First-principles data

Compound; Space group; Functional; Result
Na5CrCl8; Cmmm; r2SCAN+U+rVV10; magnetic polarization J 0.11 T
Ti3NiIr2Zn2Al; Amm2, no. 38; r2SCAN; "magnetic polarization J 0.017 T; spin polarisation P(EF) -1 %"